Formula & Symmetry & Case & Theory & Remark & Result \\
\hline
monoclinic HfO2 & - & S_O–Si_Hf pair, charge -1, spin 1/2, on the O site with 4 Hf at a mean 2.20 Å, about C1 symmetry, nucleus: O with 4 Hf at 2.13 to 2.34 Å, 5.01 Å from the atom with the most spin & PBEsol on HSE06 geometries & this charge is never the stable one & isotropic hyperfine parameter a for ¹⁷O -7.23 MHz; anisotropic ¹⁷O hyperfine coupling constant b (A∥ = a + 2b) -1.77 MHz; ¹⁷O quadrupole coupling constant -0.79 MHz; Voronoi atomic spin population ρ 0.019 electrons \\
monoclinic ZrO2 & - & Ca_Zr–Ta_Zr pair, charge 0, spin 1/2, about C1 symmetry, nucleus: O with 2 Zr at 2.13 to 2.22 Å and 1 Ca at 2.28 Å, with the most spin & HSE06 hybrid DFT & this charge is never the stable one & isotropic hyperfine parameter a for ¹⁷O -40.9 MHz; anisotropic ¹⁷O hyperfine coupling constant b (A∥ = a + 2b) -125 MHz; ¹⁷O quadrupole coupling constant -15.2 MHz; asymmetry parameter of the electric-field-gradient (EFG) tensor 0.11; Voronoi atomic spin population ρ 0.854 electrons; s contribution to the site's PAW-sphere spin magnetisation 0.011 electrons \\
α-Al2O3 & R-3c, No. 167 & Cl_O–Cl_O pair, charge +1, spin 1/2, about C1 symmetry, nucleus: O with 4 Al at 1.84 to 1.97 Å, 2.63 Å from the atom with the most spin & PBEsol on HSE06 geometries & this charge is never the stable one & isotropic hyperfine parameter a for ¹⁷O -122 MHz; anisotropic ¹⁷O hyperfine coupling constant b (A∥ = a + 2b) -10.3 MHz; ¹⁷O quadrupole coupling constant 1.72 MHz; Voronoi atomic spin population ρ 0.090 electrons \\